Calculated properties

amorphous-phase HfF$_4$, reaction Hf* + 4 F* + HBr(g) → Hf vacancy + HfF3Br(g) + HF(g) at a top Hf atom (originally bonded to 6 F), periodic surface cell, 1.39 nm² in area by rev-vdW-DF2//r2SCAN+rVV10 (remark: r2SCAN+rVV10 missed its lab check on which materials etch; one site of one small amorphous model) -> total reaction energy per atom removed 2.44 eV
polar orthorhombic (Pca21) HfO2 with Lu on 6.25% of the cation sites and Ta on 6.25% of the cation sites, stress-free, one quasi-random Hf28Lu2Ta2O64 cell, uniform polarization reversal with oxygen crossing the cation planes, through Pbcm by HSE06 on r2SCAN+rVV10 geometries -> calculated band-gap energy (at the transition state) 5.29 eV
a-InGaO (In:Ga = 2:1), In atom (bonded to 5 O at 2.06 to 2.26 Å), defect-free, melt-quenched sample 2 by LAK on r2SCAN geometries (remark: such values missed their lab check, which had only other elements; a learned potential made the glass; the sign means little, as η is near 1) -> ¹¹⁵In quadrupolar coupling constant C_Q 286 MHz
the reaction CHCHCH* → C2H2* + CH* on Al/Co-terminated CoAl(110) by harmonic transition-state theory on r2SCAN+rVV10//rev-vdW-DF2 (remark: the same calculation in rev-vdW-DF2 missed its lab check on barriers; the slab's lower magnetic state isn't used) -> base-10 logarithm of the forward reaction rate constant in s⁻¹ at 200 °C 10.0, base-10 logarithm of the forward reaction rate constant in s⁻¹ at 300 °C 10.6, base-10 logarithm of the forward reaction rate constant in s⁻¹ at 400 °C 11.0, log10 k$_b$ (s⁻¹ per site, unit coverages) at 300 °C 1.1
clean NiAl(110), surface Ni atom (bonded to 6 Al and 4 Ni, and to Al of the adsorbate; 0.2 Å below the adsorbate-free surface's top heavy atom; one of 2 alike) beside intact adsorbed AlEt3, coverage 1.08 × 10¹⁴ cm⁻² by RPBE ΔSCF on r2SCAN+rVV10 geometries (remark: its lab check passed, but had no case like this) -> binding energy E$_b$ of the nickel 2p3/2 level with respect to the Fermi energy after calibration to one experimental line 852.63 eV, ΔE$_B$(Ni 2p3/2) relative to the substrate line -0.24 eV
CHCC(a) → CH(a) + C2(a) at the RhAl(110) surface by non-spin-polarized r2SCAN+rVV10//rev-vdW-DF2 (remark: the same calculation in rev-vdW-DF2 missed its lab check; these minima needn't be the lowest) -> E$_{TS}$ − E$_{min}$, with min the local minimum just before the transition state 1.182 eV, reverse reaction barrier, E$_b$,rev, from the minimum reached by downhill relaxation from the TS to the product side 0.614 eV
strontium–iridium neutral-atom pair in isolation, lowest-energy state found, ratio of the interatomic potential to the unscreened nuclear repulsion by scalar-relativistic r2SCAN (remark: not checked against measurements) -> φ(r = 0.8 Å) 0.0118, φ(r = 0.9 Å) 0.00805, φ(r = 1 Å) 0.00545
cleavage of the N,N'-dimethylacetamidinate ligand from RuO(Me-amd) adsorbed on Ru(10-15) (both fragments remaining adsorbed), Me-amd: N,N'-dimethylacetamidinate by RPBE//rev-vdW-DF2 (remark: the barrier may be too low, as DFT didn't follow the whole path) -> E$_{TS}$ − E$_{IS}$, with the adsorbed reactant as initial state 0.76 eV
single Ru adatom at a B step (with a triangular microfacet) of fcc Co(111) by r2SCAN+rVV10 (remark: this method missed its lab check on metal adatoms) -> step-foot adsorption energy, E$_{ads}$ = E(slab+atom) − E(slab) − E(atom) -5.945 eV
tetragonal HfO$_2$ (P42/nmc) whose cation sites are 6.25% Al and 3.12% Ce and whose O sites are 1.56% vacant for charge compensation, σ = 0, single SQS configuration, Hf$_{29}$Al$_2$CeO$_{63}$ by r2SCAN+rVV10 (remark: the tetragonal cell is distorted, and is tetragonal only on average) -> average Z*$_{Born}$(Al) 3.10 e, average Z*$_{Born}$(Hf) 5.19 e, average Z*$_{Born}$(Ce) 5.31 e, average Z*$_{Born}$(O) -2.57 e
loss of one I atom from adsorbed SiI$_3$N(CH$_3$)$_2$ to the surface, forming SiI$_2$N(CH$_3$)$_2$* and I*, on Si-terminated Mo$_3$Si(110) by harmonic transition-state theory on r2SCAN+rVV10//rev-vdW-DF2 (remark: the same calculation in rev-vdW-DF2 missed its lab check on barriers; an adsorbate has partly split; DFT didn't follow the whole path) -> base-10 logarithm of the forward reaction rate constant in s⁻¹ at 200 °C 10.6, base-10 logarithm of the forward reaction rate constant in s⁻¹ at 300 °C 11.2, base-10 logarithm of the forward reaction rate constant in s⁻¹ at 400 °C 11.6
gas-phase dissociative electron attachment e⁻ + AsH(tBu) → AsH + tBu⁻ by PBE0-D3(BJ)//ωB97X-D3(BJ) (remark: not checked against measurements) -> thermodynamic threshold energy at 0 K 2.39 eV